[hybrid DFT (HSE06)] ordered Hf0.5Zr0.5O2 [Pc, monoclinic], W_Hf–La_Zr pair, ordered alloy, lowest-energy configuration for each charge state (remark: the supercell may bias an open shell's anisotropy; not checked against measurements): lowest eigenvalue of the elastic dipole tensor in charge state -1, with the Fermi level at the VBM (positive for lattice expansion) = 9.9 eV, elastic dipole P_mid (intermediate eigenvalue, positive for outward expansion of the crystal), charge -1, EF = VBM = 14.7 eV, largest elastic dipole eigenvalue at charge -1, Fermi energy at the valence-band maximum (positive if the lattice expands) = 21.7 eV
[DFT (r2SCAN)] hafnium oxide [Pca21, orthorhombic], Y_Hf–La_Hf pair, minimum-energy configuration at every charge state (remark: the pair may not be bound; not checked against measurements): lowest eigenvalue of the elastic dipole tensor in charge state -2, with the Fermi level at the VBM (positive for lattice expansion) = 24.9 eV, elastic dipole P_mid (intermediate eigenvalue, positive for outward expansion of the crystal), charge -2, EF = VBM = 30.2 eV, largest elastic dipole eigenvalue at charge -2, Fermi energy at the valence-band maximum (positive if the lattice expands) = 40.7 eV
[hybrid DFT (HSE06)] alpha-alumina [R-3c, rhombohedral], Zn_Al–F_O pair, minimum-energy configuration at every charge state (remark: not checked against measurements): lowest principal elastic dipole moment at charge 0 (positive sign: defect expands the lattice) = 7.3 eV, intermediate principal elastic dipole component, charge 0 (sign convention: positive = expansive) = 10.2 eV, largest principal value of the elastic dipole tensor in charge state 0 (positive for lattice expansion) = 11.8 eV
[DD-r2SCAN] cubic zinc sulfide, V_S–Na_Zn pair, minimum-energy configuration at every charge state (remark: not checked against measurements): lowest eigenvalue of the elastic dipole tensor in charge state +1, with the Fermi level at the VBM (positive for lattice expansion) = 7.6 eV, elastic dipole P_mid (intermediate eigenvalue, positive for outward expansion of the crystal), charge +1, EF = VBM = 10.0 eV, largest elastic dipole eigenvalue at charge +1, Fermi energy at the valence-band maximum (positive if the lattice expands) = 10.0 eV
[hybrid DFT (HSE06)] wurtzite gallium nitride [P63mc, hexagonal], F_i–Sn_Ga pair, minimum-energy configuration at every charge state (remark: not checked against measurements): lowest principal elastic dipole moment at charge 0 (positive sign: defect expands the lattice) = 16.2 eV, intermediate principal elastic dipole component, charge 0 (sign convention: positive = expansive) = 16.9 eV, largest principal value of the elastic dipole tensor in charge state 0 (positive for lattice expansion) = 18.6 eV
[DD-r2SCAN] zircon-type hafnium silicate, vanadium dopant on a Hf site, minimum-energy configuration at every charge state (remark: the supercell may bias an open shell's anisotropy; not checked against measurements): lowest eigenvalue of the elastic dipole tensor in charge state -2, with the Fermi level at the VBM (positive for lattice expansion) = 6.0 eV, elastic dipole P_mid (intermediate eigenvalue, positive for outward expansion of the crystal), charge -2, EF = VBM = 7.5 eV, largest elastic dipole eigenvalue at charge -2, Fermi energy at the valence-band maximum (positive if the lattice expands) = 14.1 eV
[hybrid DFT (HSE06)] cubic gallium phosphide, Ru_Ga, minimum-energy configuration at every charge state (remark: the spin is unsure; not checked against measurements): lowest eigenvalue of the elastic dipole tensor in charge state -1, with the Fermi level at the VBM (positive for lattice expansion) = -6.4 eV, elastic dipole P_mid (intermediate eigenvalue, positive for outward expansion of the crystal), charge -1, EF = VBM = 0.2 eV, largest elastic dipole eigenvalue at charge -1, Fermi energy at the valence-band maximum (positive if the lattice expands) = 0.2 eV
[DFT (r2SCAN)] 4H-SiC [P63mc], Al on Si's site next to O on C's site, in its lowest form at each charge (remark: not checked against measurements): lowest eigenvalue of the elastic dipole tensor in charge state -1, with the Fermi level at the VBM (positive for lattice expansion) = -0.4 eV, elastic dipole P_mid (intermediate eigenvalue, positive for outward expansion of the crystal), charge -1, EF = VBM = 5.1 eV, largest elastic dipole eigenvalue at charge -1, Fermi energy at the valence-band maximum (positive if the lattice expands) = 19.5 eV
[DD-r2SCAN] monoclinic ZrO2 [P21/c], F on O's site next to Nb on Zr's site, in its lowest form at each charge (remark: the supercell may bias an open shell's anisotropy; not checked against measurements): lowest eigenvalue of the elastic dipole tensor in charge state +1, with the Fermi level at the VBM (positive for lattice expansion) = -6.5 eV, elastic dipole P_mid (intermediate eigenvalue, positive for outward expansion of the crystal), charge +1, EF = VBM = -1.5 eV, largest elastic dipole eigenvalue at charge +1, Fermi energy at the valence-band maximum (positive if the lattice expands) = 0.3 eV
[DD-r2SCAN] cubic scandium oxide, V_Sc–N_O pair, minimum-energy configuration at every charge state (remark: not checked against measurements): lowest eigenvalue of the elastic dipole tensor in charge state +2, with the Fermi level at the VBM (positive for lattice expansion) = 1.3 eV, elastic dipole P_mid (intermediate eigenvalue, positive for outward expansion of the crystal), charge +2, EF = VBM = 5.1 eV, largest elastic dipole eigenvalue at charge +2, Fermi energy at the valence-band maximum (positive if the lattice expands) = 7.0 eV
[DD-r2SCAN] diamond-cubic germanium, H_i–V_Ge pair, minimum-energy configuration at every charge state: lowest eigenvalue of the elastic dipole tensor in charge state -2, with the Fermi level at the VBM (positive for lattice expansion) = -10.1 eV, elastic dipole P_mid (intermediate eigenvalue, positive for outward expansion of the crystal), charge -2, EF = VBM = -1.7 eV, largest elastic dipole eigenvalue at charge -2, Fermi energy at the valence-band maximum (positive if the lattice expands) = -0.8 eV
[hybrid DFT (HSE06)] CuAu-I ordered In0.5Ga0.5As [P-4m2, tetragonal], Pd_Ga, ordered alloy, lowest-energy configuration for each charge state (remark: the spin is unsure; not checked against measurements): lowest eigenvalue of the elastic dipole tensor in charge state +1, with the Fermi level at the VBM (positive for lattice expansion) = -6.1 eV, elastic dipole P_mid (intermediate eigenvalue, positive for outward expansion of the crystal), charge +1, EF = VBM = -4.8 eV, largest elastic dipole eigenvalue at charge +1, Fermi energy at the valence-band maximum (positive if the lattice expands) = 7.9 eV
[DFT (r2SCAN)] B4 zinc oxide, Li_Zn–Li_Zn pair, minimum-energy configuration at every charge state (remark: the pair may not be bound; not checked against measurements): lowest eigenvalue of the elastic dipole tensor in charge state -2, with the Fermi level at the VBM (positive for lattice expansion) = -7.1 eV, elastic dipole P_mid (intermediate eigenvalue, positive for outward expansion of the crystal), charge -2, EF = VBM = -6.9 eV, largest elastic dipole eigenvalue at charge -2, Fermi energy at the valence-band maximum (positive if the lattice expands) = -6.4 eV
[hybrid DFT (HSE06)] cubic yttrium oxide, N_O–Ca_Y pair, minimum-energy configuration at every charge state (remark: the supercell may bias an open shell's anisotropy; not checked against measurements): lowest eigenvalue of the elastic dipole tensor in charge state +2, with the Fermi level at the VBM (positive for lattice expansion) = 3.4 eV, elastic dipole P_mid (intermediate eigenvalue, positive for outward expansion of the crystal), charge +2, EF = VBM = 9.7 eV, largest elastic dipole eigenvalue at charge +2, Fermi energy at the valence-band maximum (positive if the lattice expands) = 12.0 eV
[DFT (r2SCAN)] diamond (carbon), V_C–O_C pair, minimum-energy configuration at every charge state (remark: the spin is unsure): lowest eigenvalue of the elastic dipole tensor in charge state -1, with the Fermi level at the VBM (positive for lattice expansion) = -5.2 eV, elastic dipole P_mid (intermediate eigenvalue, positive for outward expansion of the crystal), charge -1, EF = VBM = 5.1 eV, largest elastic dipole eigenvalue at charge -1, Fermi energy at the valence-band maximum (positive if the lattice expands) = 19.6 eV
[DD-r2SCAN] c-silicon, F_i–Pt_Si pair, minimum-energy configuration at every charge state: lowest eigenvalue of the elastic dipole tensor in charge state -1, with the Fermi level at the VBM (positive for lattice expansion) = -6.5 eV, elastic dipole P_mid (intermediate eigenvalue, positive for outward expansion of the crystal), charge -1, EF = VBM = 0.3 eV, largest elastic dipole eigenvalue at charge -1, Fermi energy at the valence-band maximum (positive if the lattice expands) = 17.2 eV
[DFT (r2SCAN)] zinc-blende indium phosphide [F-43m, cubic], P_In–P_In pair, minimum-energy configuration at every charge state: lowest eigenvalue of the elastic dipole tensor in charge state -2, with the Fermi level at the VBM (positive for lattice expansion) = -11.0 eV, elastic dipole P_mid (intermediate eigenvalue, positive for outward expansion of the crystal), charge -2, EF = VBM = -6.7 eV, largest elastic dipole eigenvalue at charge -2, Fermi energy at the valence-band maximum (positive if the lattice expands) = 2.5 eV
[DD-r2SCAN] low quartz (silica), S_O–As_Si pair, minimum-energy configuration at every charge state (remark: the supercell may bias an open shell's anisotropy; not checked against measurements): lowest principal elastic dipole moment at charge 0 (positive sign: defect expands the lattice) = 4.0 eV, intermediate principal elastic dipole component, charge 0 (sign convention: positive = expansive) = 6.6 eV, largest principal value of the elastic dipole tensor in charge state 0 (positive for lattice expansion) = 10.9 eV
[hybrid DFT (HSE06)] wurtzite AlN [P63mc], Ca on Al's site next to Mg on Al's site, in its lowest form at each charge (remark: not checked against measurements): lowest eigenvalue of the elastic dipole tensor in charge state -1, with the Fermi level at the VBM (positive for lattice expansion) = 11.1 eV, elastic dipole P_mid (intermediate eigenvalue, positive for outward expansion of the crystal), charge -1, EF = VBM = 29.0 eV, largest elastic dipole eigenvalue at charge -1, Fermi energy at the valence-band maximum (positive if the lattice expands) = 29.2 eV
[DD-r2SCAN] zinc-blende aluminum arsenide, V_As–Te_As pair, minimum-energy configuration at every charge state (remark: the pair may not be bound; not checked against measurements): lowest eigenvalue of the elastic dipole tensor in charge state +2, with the Fermi level at the VBM (positive for lattice expansion) = -3.6 eV, elastic dipole P_mid (intermediate eigenvalue, positive for outward expansion of the crystal), charge +2, EF = VBM = 4.0 eV, largest elastic dipole eigenvalue at charge +2, Fermi energy at the valence-band maximum (positive if the lattice expands) = 4.9 eV
[DFT (r2SCAN)] wurtzite beryllium oxide [P63mc, hexagonal], S_i, in the lowest-energy configuration along its migration path (remark: a rival form or path lies close; not checked against measurements): lowest eigenvalue of the elastic dipole tensor in charge state +2, with the Fermi level at the VBM (positive for lattice expansion) = 22.8 eV, elastic dipole P_mid (intermediate eigenvalue, positive for outward expansion of the crystal), charge +2, EF = VBM = 24.8 eV, largest elastic dipole eigenvalue at charge +2, Fermi energy at the valence-band maximum (positive if the lattice expands) = 39.2 eV
[DFT (r2SCAN)] cassiterite (tin dioxide), Sn-site Re, minimum-energy configuration at every charge state (remark: the supercell may bias an open shell's anisotropy; not checked against measurements): lowest principal elastic dipole moment at charge 0 (positive sign: defect expands the lattice) = -2.6 eV, intermediate principal elastic dipole component, charge 0 (sign convention: positive = expansive) = -2.4 eV, largest principal value of the elastic dipole tensor in charge state 0 (positive for lattice expansion) = -1.7 eV
[DFT (PBEsol)] rhombohedral LaAlO3 [R-3c], interstitial Ca, in the lowest form on its migration path (remark: rough, as the host's stress is far from linear; a rival form or path lies close; not checked against measurements): lowest eigenvalue of the elastic dipole tensor in charge state +2, with the Fermi level at the VBM (positive for lattice expansion) = 21.0 eV, elastic dipole P_mid (intermediate eigenvalue, positive for outward expansion of the crystal), charge +2, EF = VBM = 26.8 eV, largest elastic dipole eigenvalue at charge +2, Fermi energy at the valence-band maximum (positive if the lattice expands) = 42.0 eV
[DFT (r2SCAN)] beta-Si3N4 [P63/m], Al on Si's site next to C on N's site, in its lowest form at each charge (remark: not checked against measurements): lowest principal elastic dipole moment at charge 0 (positive sign: defect expands the lattice) = -4.3 eV, intermediate principal elastic dipole component, charge 0 (sign convention: positive = expansive) = 13.2 eV, largest principal value of the elastic dipole tensor in charge state 0 (positive for lattice expansion) = 16.4 eV